First-principles data

Formula  Case  Theory  Remark  CQ(⁹⁹Tc) [MHz]
α-GaN  Tc on the Ga site, charge +1, spin 1/2, about Cs symmetry, nucleus: Tc with 4 N at 1.92 to 2.01 Å, part of the defect and with the most spin  PBEsol on HSE06 geometries  not checked against measurements  -42.3
c-In2O3  Tc on the In site, charge +3, spin 1/2, on the In site with 6 O at a mean 2.19 Å, about C2 symmetry, nucleus: Tc with 6 O at 1.78 to 2.18 Å, part of the defect and with the most spin  DD-PBE0 on HSE06 geometries  not checked against measurements  -15.5